First-principles data

Task: estimate the optB88-vdW on rev-vdW-DF2 geometries result for an ordered monolayer of the phosphonic acid C8H19O3P (R-PO(OH)2 → RPO3H* + H*, R = octyl, H* on a surface anion) on alpha-phase Al<sub>2</sub>O<sub>3</sub> with a clean exposed (1-102) plane (remark: this kind of calculation missed its lab check; at one density or more, protons moved, so the layer isn't quite the equation's product).
Answer: energetically most favourable coverage on a per-molecule basis, of 2.74 and 4.11 4.11 molecules/nm²

Task: estimate the rev-vdW-DF2 result for an ordered monolayer of the phosphonic acid C12H11O3P (R-PO(OH)2 → RPO3H* + H*, R = biphenyl-4-yl, H* on a surface anion) on unfunctionalized GaN(10-10) (remark: this kind of calculation missed its lab check; at one density or more, protons moved, so the layer isn't quite the equation's product).
Answer: most favourable monolayer density in terms of energy per molecule (of 2.43, 3.04 and 4.06) 3.04 molecules/nm²

Q: What does optB88-vdW on rev-vdW-DF2 geometries give for an ordered monolayer of the phosphonic acid C6H7O3P (R-PO(OH)2 → RPO3H* + H*, R = phenyl, H* on a surface anion) on uncoated hexagonal La<sub>2</sub>O<sub>3</sub> (0001) (remark: this kind of calculation missed its lab check; at one density or more, protons moved, so the layer isn't quite the equation's product; at one density or more, includes a rearrangement of the surface)?
A: The most favourable monolayer density in terms of energy per molecule (of 2.99, 3.74 and 4.99) is 2.99 molecules/nm².

Task: estimate the BEEF-vdW on rev-vdW-DF2 geometries result for an ordered monolayer of the alkyne C12H5F17 (Si-H* + R-C≡CH → Si-CH=CHR*, R = 1H,1H,2H,2H-perfluorodecyl) on Si(110), with one H on each top Si atom (remark: this kind of calculation missed its lab check).
Answer: energetically most favourable coverage on a per-molecule basis, of 2.39 and 3.19 2.39 molecules/nm²

Task: estimate the rev-vdW-DF2 result for an ordered monolayer of the phosphonic acid C11H23O3P (R-PO(OH)2 → RPO3H* + H*, R = undec-10-enyl, H* on a surface anion) on bare SnO<sub>2</sub>(110) in the rutile structure (remark: this kind of calculation missed its lab check; sensitive to the slab's thickness; at one density or more, not every molecule is bonded to the surface; at one density or more, protons moved, so the layer isn't quite the equation's product; at one density or more, a proton has passed between the heads, so the equation gives their average form).
Answer: most favourable monolayer density in terms of energy per molecule (of 2.33, 3.11 and 4.66) 2.33 molecules/nm²

Q: What does r²SCAN+rVV10 on rev-vdW-DF2 geometries give for an ordered monolayer of the carboxylic acid C9H18O2 (R-COOH → RCOO* + ½ H2, R = octyl) on clean Ru(10-10) single-crystal surface (remark: this kind of calculation missed its lab check)?
A: The energetically most favourable coverage on a per-molecule basis, of 3.49 and 4.36 is 4.36 molecules/nm².

Task: estimate the BEEF-vdW on rev-vdW-DF2 geometries result for an ordered monolayer of the phosphonic acid C6H7O3P (R-PO(OH)2 → RPO3H* + H*, R = phenyl, H* on a surface anion) on bare β-Ga2O3(010) (remark: this kind of calculation missed its lab check; at one density or more, protons moved, so the layer isn't quite the equation's product; at one density or more, includes a rearrangement of the surface).
Answer: most favourable monolayer density in terms of energy per molecule (of 1.46, 2.91 and 4.37) 1.46 molecules/nm²

Q: What does rev-vdW-DF2 give for an ordered monolayer of the amine C8H19N (R-NH2 → RNH2*, R = octyl) on clean Cu(110) single-crystal surface (remark: this kind of calculation missed its lab check)?
A: The most favourable monolayer density in terms of energy per molecule (of 3.72, 4.46 and 5.58) is 3.72 molecules/nm².

Task: estimate the BEEF-vdW on rev-vdW-DF2 geometries result for an ordered monolayer of the alcohol C12H26O (R-OH → RO* + H*, R = dodecyl, H* on a surface anion) on bare TiO<sub>2</sub>(110) in the rutile structure (remark: this kind of calculation missed its lab check; sensitive to the slab's thickness; at one density or more, not every molecule is bonded to the surface; at one density or more, protons moved, so the layer isn't quite the equation's product).
Answer: most favourable monolayer density in terms of energy per molecule (of 2.61, 3.49 and 5.23) 3.49 molecules/nm²

Task: estimate the BEEF-vdW on rev-vdW-DF2 geometries result for an ordered monolayer of the carboxylic acid C11H5F17O2 (R-COOH → RCOO* + ½ H2, R = 1H,1H,2H,2H-perfluorodecyl) on clean Ni(111) single-crystal surface (remark: this kind of calculation missed its lab check).
Answer: most favourable monolayer density in terms of energy per molecule (of 2.4, 2.75 and 3.21) 3.21 molecules/nm²

Task: estimate the BEEF-vdW on rev-vdW-DF2 geometries result for an ordered monolayer of the phosphonic acid C12H11O3P (R-PO(OH)2 → RPO3H* + ½ H2, R = biphenyl-4-yl) on bare Ta(110) (remark: this kind of calculation missed its lab check; at one density or more, a proton has passed between the heads, so the equation gives their average form).
Answer: most favourable monolayer density in terms of energy per molecule (of 3.72, 4.35 and 5.21) 3.72 molecules/nm²